First-principles data

LDA+SOC gives an ultrathin sheet of Ga$_8$Te$_3$Se$_5$ (remark: doubtful) a CBM depth below vacuum of 4.46 eV.
rev-vdW-DF2 gives an ultrathin sheet of TaSn$_2$SSe$_5$ (space group Cm, no. 8) (1 layer thick) an E$_{vac}$ − E$_F$ of 5.52 eV.
HSEsol gives the (010) surface of K2ThAu2Te4 (space group C2/m) (9.1 Å film) a computed energy band gap of 1.53 eV.
optB88-vdW predicts that Mo substituting for W (site 1 of 3) in NbW3Se6Te2 (space group Pm) (1 in 6) has a DOS within ~0.4 eV of E$_F$ of 0.310 states/eV per atom.
AM05 predicts that a (101) surface slab of Cu$_2$Al$_5$ (approximately 8 Å thick, with Pt on the outermost Cu sites) has an E$_{vac}$ − E$_F$ of 4.09 eV.
PET-OMat-S (machine-learned potential) predicts that Pd3Se4 (space group C2/m) has a B$_0$ of 68 GPa.
GGA-PBEsol predicts that the (10-10) surface of Au2Cu3InSn6 (space group P-3m1) (11.2 Å film) has an E$_{vac}$ − E$_F$ of 4.26 eV.
r²SCAN gives the (110) surface plane of VCo$_3$Ga$_2$ (space group P4/mmm, no. 123) (t$_{film}$ = 7.6 Å) a computed energy band gap of 0.00 eV.
HSE predicts that Co$_4$PdPt$_2$Mn$_2$ (space group C2/m, no. 12) has a magnetic moment per atom of 1.87 μ_B/atom.
BEEF-vdW predicts that a (101) surface slab of BaMgAu (thickness: approx. 12 Å, indexing: ordered cell, substitution: Cu for outermost Au) has an E$_{vac}$ − E$_F$ of 3.46 eV.
r²SCAN predicts that the (100) surface plane of Zr$_3$Nb$_2$N$_5$ (space group C2/m, no. 12) (t$_{film}$ = 13.8 Å) has a γ$_{surf}$ of 2.55 J m⁻².
GGA-PBEsol predicts that the (110) surface of MoIr2Al (space group P4/mmm) (4.0 Å film) has an E$_{vac}$ − E$_F$ of 4.92 eV.